DFT results

With r2SCAN ΔSCF on r2SCAN+rVV10 geometries, we obtain for a surface Ru atom (bonded to 9 Ru, and to Cl of the adsorbate; level with the adsorbate-free surface's top heavy atom; one of 3 alike) beside the adsorbed product of the step MoO2Cl2 → MoO2Cl* + Cl* on bare Ru(0001) (coverage 0.99 per nm²) (remark: its lab check passed, but had no case like this; the product may have lower forms) a Ru 3d5/2 binding energy (referenced to the Fermi level, calibrated to one measured line) of 279.72 eV, a Ru 3d5/2 relative binding energy (substrate line set to zero) of -0.27 eV, an initial-state contribution to the Ru 3d5/2 core-level shift relative to the substrate peak of -0.22 eV and a final-state relaxation term in BE(Ru 3d5/2) − BE(substrate Ru 3d5/2) of -0.05 eV.